First-principles data

Task: estimate the r2SCAN+rVV10 on rescaled PBEsol geometries result for (0001) cleavage through a layer of substitutional Cr on Co sites in cobalt (Co) in P6$_{3}$/mmc, hexagonal (4.78 Cr per nm² or 1 per 4 primitive cells of the plane, neutral cell, cut between atomic planes 1.98 Å apart) (remark: the same calculation in PBEsol missed its lab check).
Answer: change in the relaxed work of separation per Cr atom (its segregation energy from the crystal to the new surface, negative if it embrittles) -0.11 eV and relative change in the relaxed work of separation (from the pure crystal's) -1.7 %